{"compound": "Ag2CdVTe4", "space_group": "I-42m", "method": "optB86b-vdW+SOC", "net magnetic moment μ [Bohr magnetons per atom]": 0.13}
{"compound": "Ti3Ir2CoAl3", "space_group": "P-62m", "method": "BLYP", "net magnetic moment μ [Bohr magnetons per atom]": 0.05}
{"compound": "Gd2ScInO", "space_group": "P4/mmm", "method": "BEEF-vdW", "remark": "not the ground state", "net magnetic moment μ [Bohr magnetons per atom]": 2.83}
{"compound": "YMn2O6", "space_group": "P-31m", "method": "PBEsol", "net magnetic moment μ [Bohr magnetons per atom]": 0.56}
{"compound": "Fe2IrAl3", "space_group": "P4/mmm", "method": "HSE06", "net magnetic moment μ [Bohr magnetons per atom]": 0.77}
{"compound": "Ag2FeVS4", "space_group": "Amm2", "system": "same cell size and shape as Ag2FeSnS4", "method": "HSE06", "net magnetic moment μ [Bohr magnetons per atom]": 0.12}
{"compound": "SrVF6", "space_group": "R-3m", "system": "+2% (11-20) biaxial strain", "method": "LDA+U", "net magnetic moment μ [Bohr magnetons per atom]": 0.12}
{"compound": "Ta10CoCu", "space_group": "C2/m", "method": "MS-PBEl", "net magnetic moment μ [Bohr magnetons per atom]": 0.08}